First-principles data

1. cubic ScTc2 (Fd-3m): PBEsol Allen–Dynes logarithmic average frequency 15.1 meV, λL (clean limit) 52 nm, ξ_clean 20 nm, relative spread of the superconducting gap Δk across the Fermi surface 50 %, λep⟨(ħω)²⟩ 348 meV²
2. hexagonal KReP2 (P63/mmc): r²SCAN+rVV10 with independent particles and G0W0's gap IPA optical dielectric constant 12.76, spread in the absorption edge across light polarizations 1.28 eV, maximum theoretical power conversion efficiency (PCE) of a solar absorber layer 500 nm thick 29.7 %, α at λ = 1064 nm 3.10 per μm
3. full-Heusler Na2TlSb: HSE06 calculated minimum direct energy gap 0.82 eV
4. cubic ScMg (Fd-3m): r²SCAN mass density 2.44 g/cm³, ΔE vs. competing phases 132 meV per atom, cohesion energy 2.78 eV/atom, density of states at the Fermi energy 0.98 per eV per atom